r²SCAN+rVV10 predicts that the (210) surface of VTc2Ge [Fm-3m] has a surface energy of 3.08 J/m2.
r²SCAN predicts that the (100) surface of MgCl2 [P42/mnm] has a surface energy of 0.24 J/m2.
GGA-PBEsol gives the (0001) surface of Mo2Au2CO2 [R-3m] a surface energy of 0.01 J/m2.
r²SCAN gives the (01-12) surface of Ba3Si2Te6 [R-3c] (remark: may be polar) a surface energy of 0.43 J/m2.
r²SCAN predicts that the (101) surface of ZrCoGe [Pnma] has a surface energy of 1.72 J/m2.
r²SCAN predicts that the (11-20) surface of Mg15BeO16 [R3m] has a surface energy of 1.72 J/m2.
r²SCAN+D4 predicts that the (0001) surface of 4Hb-TaSe2 has a surface energy of 0.16 J/m2.
r²SCAN gives the (100) surface of K2Ag3In [Pmma] a surface energy of 0.45 J/m2.
r²SCAN predicts that the (10-1) surface of Na3PtO4 [P2/c] has a surface energy of 0.85 J/m2.
r²SCAN predicts that the (310) surface of cubic perovskite SrNbO3 [Pm-3m] has a surface energy of 1.33 J/m2.
r²SCAN gives the (11-20) surface of Al3RuO6 [R-3c] (remark: may be polar) a surface energy of 2.14 J/m2.
r²SCAN gives the (001) surface of Sc2Fe3Si5 [P4/mnc] a surface energy of 1.74 J/m2.
r²SCAN+rVV10 predicts that the (010) surface of Rb2HgCd2Te4 [Ibam] has a surface energy of 0.30 J/m2.
r²SCAN predicts that the (221) surface of FeNi2Rh [P4/mmm] has a surface energy of 2.40 J/m2.
r²SCAN predicts that the (10-11) surface of BaCa7Mn15BeP16 [P3m1] has a surface energy of 0.68 J/m2.
r²SCAN gives the (100) surface of spessartine (Mn3Al2Si3O12) (remark: may be polar) a surface energy of 1.59 J/m2.
r²SCAN predicts that the (001) surface of Ba3IF5 [P4/nmm] has a surface energy of 0.04 J/m2.
r²SCAN gives the (110) surface of Th3Co3Sb4 [I-43d] a surface energy of 1.07 J/m2.
r²SCAN predicts that the (0001) surface of NiCu8Ge3 [P63] (ISPIN = 1) (remark: perhaps lowered by a distortion) has a surface energy of 1.14 J/m2.
r²SCAN gives the (010) surface of WCrCo2B2 [Pmn21] a surface energy of 3.47 J/m2.
r²SCAN+rVV10 predicts that the (111) surface of CaAu3Ga4 [P4/mmm] (remark: perhaps lowered by a distortion) has a surface energy of 1.02 J/m2.
GGA-PBEsol predicts that the (001) surface of RhZr24O47 [P1] has a surface energy of 1.32 J/m2.
r²SCAN gives the (10-1) surface of Lu4Mn4B13C3 [Pm] a surface energy of 2.64 J/m2.
r²SCAN gives the (211) surface of RbKTa2Te2O12 [Imm2] (remark: perhaps lowered by a distortion) a surface energy of 1.16 J/m2.
r²SCAN predicts that the (111) surface of LiBa2YH4O2 [I4/mmm] has a surface energy of 0.43 J/m2.
r²SCAN predicts that the (130) surface of CsYbGaSe3 [Cmcm] (remark: perhaps lowered by a distortion) has a surface energy of 0.26 J/m2.
r²SCAN predicts that the (110) surface of CoNiB2 [Amm2] has a surface energy of 1.93 J/m2.
r²SCAN gives the (111) surface of D03 Ta3W a surface energy of 3.16 J/m2.
r²SCAN gives the (01-12) surface of CsTh2Te3 [P-3m1] a surface energy of 0.36 J/m2.
r²SCAN+U gives the (120) surface of TlFeO3 [Pnma] a surface energy of 1.09 J/m2.
r²SCAN predicts that the (103) surface of Ti3BeGe4Sb2 [P4/nmm] has a surface energy of 1.03 J/m2.
r²SCAN gives the (100) surface of Cs2NaYBr6 [I4/m] a surface energy of 0.19 J/m2.